DFT results

At the r²SCAN level, intermetallic MnAu6Zn12 in R-3 shows a bare plasma frequency ω_pl of 5.00 eV, a √⟨v_F²⟩ of 7.80 ×10⁵ m/s, an interconnect figure of merit ρλ of 16.6 ×10⁻¹⁶ Ω m², a smallest principal plasma frequency of 4.93 eV, a Drude plasma energy (maximum over directions) of 5.15 eV and a best-axis ρλ of 15.6 ×10⁻¹⁶ Ω m².
At the r2SCAN+rVV10 level, VTe2 in P-6m2 shows a ρλ figure of merit along the worst transport axis of 152 ×10⁻¹⁶ Ω m² and a current spin polarisation P of 6 %.